First-principles data

an N vacancy with added H near the interface of Si3N4 on the polar faces of GaN (1.4 Å into the amorphous Si3N4 from interface 2, the N face, (000-1), of GaN against Si3N4) was studied in HSE (remark: one site in one model; the passivant doesn't stay bonded at the defect; its depth differs with its charge; not checked against measurements), where its binding energy of H relative to an interstitial H 1.8 Å into the amorphous Si$_3$N$_4$, E$_F$ at the valence-band maximum of GaN (positive = bound) equals -0.06 eV and its E$_b$,H (positive if bound) w.r.t. interstitial H 1.8 Å into amorphous Si$_3$N$_4$ at E$_F$ = GaN mid-gap equals -0.06 eV.